initially pristine NbN (100), with 5.2 N per nm² replaced by O, removal of one surface atom as NO(g), surface unit cell of 0.78 nm²
functional: r2SCAN+rVV10
remark: not checked against measurements; an upper bound; the slab may be too thin
energy required for removal at the least strongly held site found, any ligands being taken from the surface: 8.62 eV

InP(110) slab, initially bare, with F surface coverage of 16.3 atoms per square nanometre, removal of one surface atom as PF3(g), surface unit cell of 1.47 nm²
functional: HSE06//r2SCAN+rVV10
remark: not checked against measurements; a rebuilt layer, which a real surface needn't reach; an upper bound
energy required for removal at the least strongly held site found, any ligands being taken from the surface: 0.99 eV

initially bare Si(100), with buckled dimers (p(2×2)), after adsorbing 13.5 S per nm², removal of one surface atom as SiS(g), 1.18 nm² cell
functional: rev-vdW-DF2//r2SCAN+rVV10
remark: not checked against measurements; a rebuilt layer, which a real surface needn't reach; an upper bound
energy required for removal at the least strongly held site found, any ligands being taken from the surface: 4.44 eV

initially bare Ru(10-10), after adsorbing 17.4 F per nm², removal of one surface atom as RuF5(g), 0.92 nm² cell
functional: RPBE//r2SCAN+rVV10
remark: not checked against measurements; a rebuilt layer, which a real surface needn't reach; an upper bound; its electronic state is in doubt; r2SCAN+rVV10's magnetism here may be an artefact
energy required for removal at the least strongly held site found, any ligands being taken from the surface: 0.08 eV

14.9 S/nm² adsorbed on the initially bare 4H-SiC (112̄0) surface, removal of one surface atom as SiS(g), surface unit cell of 1.07 nm²
functional: r2SCAN+rVV10
remark: not checked against measurements; a rebuilt layer, which a real surface needn't reach; an upper bound
energy required for removal at the least strongly held site found, any ligands being taken from the surface: 4.93 eV

Br/Al(100) with 9.4 Br atoms nm⁻² adsorbed on the originally clean surface, removal of one surface atom as AlBr(g), surface unit cell of 1.27 nm²
functional: RPBE//r2SCAN+rVV10
remark: not checked against measurements; a rebuilt layer, which a real surface needn't reach; an upper bound
energy required for removal at the least strongly held site found, any ligands being taken from the surface: 1.39 eV

cubic TaN(100), initially unterminated, after 1.3 N/nm² were exchanged for 2 O each, removal of one surface atom as Ta(g), surface unit cell of 0.77 nm²
functional: r2SCAN+rVV10
remark: not checked against measurements; a rebuilt layer, which a real surface needn't reach; an upper bound; r2SCAN+rVV10's magnetism here may be an artefact; the starting surface has a lower form
energy required for removal at the least strongly held site found, any ligands being taken from the surface: 13.28 eV

initially bare Mo(211), after adsorbing 12.4 S per nm², removal of one surface atom as Mo(g), 0.97 nm² cell
functional: RPBE//r2SCAN+rVV10
remark: not checked against measurements; a rebuilt layer, which a real surface needn't reach; an upper bound; r2SCAN+rVV10's magnetism here may be an artefact
energy required for removal at the least strongly held site found, any ligands being taken from the surface: 5.81 eV

GaN(101̄0) terminated by one OH per top Ga and one H per top N, loaded with 2.0 HF/nm², removal of one surface atom as NH3(g), surface unit cell of 0.99 nm²
functional: RPBE//r2SCAN+rVV10
remark: not checked against measurements; a rebuilt layer, which a real surface needn't reach; an upper bound
energy required for removal at the least strongly held site found, any ligands being taken from the surface: 0.07 eV

Si₀.₅Ge₀.₅(100)-(2×1), one H per dimer atom, with 3.3 HCl nm⁻² adsorbed, removal of one surface atom as SiCl4(g), surface unit cell of 1.23 nm²
functional: RPBE//r2SCAN+rVV10
remark: not checked against measurements; a rebuilt layer, which a real surface needn't reach; an upper bound; one random arrangement of the alloy
energy required for removal at the least strongly held site found, any ligands being taken from the surface: 0.96 eV

HF-covered tetragonal SrTiO₃(001), TiO₂-terminated, at 5.0 HF per nm², starting from the bare surface, removal of one surface atom as SrF2(g), surface unit cell of 1.21 nm²
functional: r2SCAN+rVV10
remark: not checked against measurements; a rebuilt layer, which a real surface needn't reach; an upper bound
energy required for removal at the least strongly held site found, any ligands being taken from the surface: 5.80 eV

initially bare diamond(100), with symmetric dimers (2×1), after adsorbing 11.9 HF per nm², removal of one surface atom as CF(g), surface unit cell of 1.01 nm²
functional: rev-vdW-DF2//r2SCAN+rVV10
remark: not checked against measurements; an upper bound; r2SCAN+rVV10's magnetism here may be an artefact
energy required for removal at the least strongly held site found, any ligands being taken from the surface: 9.01 eV

hydroxyl-terminated monoclinic-phase ZrO₂(001) carrying 7.5 bridging OH groups per nm², after 7.5 OH groups per nm² were each replaced by one Br, removal of one surface atom as ZrBr4(g), surface unit cell of 1.07 nm²
functional: r2SCAN+rVV10
remark: not checked against measurements; an upper bound
energy required for removal at the least strongly held site found, any ligands being taken from the surface: 4.49 eV

F/Au(100) with 17.8 F atoms nm⁻² adsorbed on the originally clean surface, removal of one surface atom as AuF3(g), surface unit cell of 1.34 nm²
functional: rev-vdW-DF2//r2SCAN+rVV10
remark: not checked against measurements; a rebuilt layer, which a real surface needn't reach; an upper bound
energy required for removal at the least strongly held site found, any ligands being taken from the surface: 2.09 eV

Ge(100)-(2×1), with one OH and one H on each dimer, and every OH on the same side of the row, after replacing 0.8 OH per nm² by F, removal of one surface atom as GeF(g), 1.28 nm² cell
functional: HSE06//r2SCAN+rVV10
remark: not checked against measurements; an upper bound
energy required for removal at the least strongly held site found, any ligands being taken from the surface: 4.76 eV

(001)-oriented anatase-phase TiO₂ with HBr adsorbed on its previously bare surface at an areal density of 10.9 nm⁻², removal of one surface atom as H2O(g), surface unit cell of 1.28 nm²
functional: r2SCAN+rVV10
remark: not checked against measurements; a lower structure may exist; a rebuilt layer, which a real surface needn't reach; an upper bound; the starting surface has a lower form
energy required for removal at the least strongly held site found, any ligands being taken from the surface: 0.87 eV

GaAs(110) slab, initially bare, with F surface coverage of 5.9 atoms per square nanometre, removal of one surface atom as AsF3(g), surface unit cell of 1.35 nm²
functional: r2SCAN+rVV10
remark: not checked against measurements; a rebuilt layer, which a real surface needn't reach; an upper bound
energy required for removal at the least strongly held site found, any ligands being taken from the surface: 4.57 eV

initially clean, siloxane-capped alpha-quartz SiO₂(0001) after adsorption of 7.0 × 10¹⁴ HBr molecules/cm², removal of one surface atom as H2O(g), surface unit cell of 1.44 nm²
functional: RPBE//r2SCAN+rVV10
remark: not checked against measurements; a rebuilt layer, which a real surface needn't reach; an upper bound
energy required for removal at the least strongly held site found, any ligands being taken from the surface: 0.29 eV

ZrN(100), initially unterminated, after 9.5 N/nm² were exchanged for 2 O each, removal of one surface atom as NO(g), surface unit cell of 0.84 nm²
functional: RPBE//r2SCAN+rVV10
remark: not checked against measurements; a rebuilt layer, which a real surface needn't reach; an upper bound; the slab may be too thin
energy required for removal at the least strongly held site found, any ligands being taken from the surface: 10.71 eV

O-precovered W(110) (θ_O = 0.5 ML, 2×1, threefold hollows) after F adsorption to a coverage of 3.5 nm⁻², removal of one surface atom as WO2F2(g), surface unit cell of 1.13 nm²
functional: rev-vdW-DF2//r2SCAN+rVV10
remark: not checked against measurements; an upper bound
energy required for removal at the least strongly held site found, any ligands being taken from the surface: 6.95 eV

O/Ag(111) with 3.5 O atoms nm⁻² adsorbed on the originally clean surface, removal of one surface atom as AgO(g), surface unit cell of 0.86 nm²
functional: r2SCAN+rVV10
remark: not checked against measurements; an upper bound
energy required for removal at the least strongly held site found, any ligands being taken from the surface: 4.65 eV